Computed values

We ran r2SCAN on orthorhombic Mg2TeO5 (Cmcm) and found that its shear modulus is 67 GPa and its Young's modulus is 172 GPa. When CaLaFeMoO6 (Pc) is calculated with r2SCAN+U, the shear modulus is 76 GPa and the Young's modulus is 201 GPa.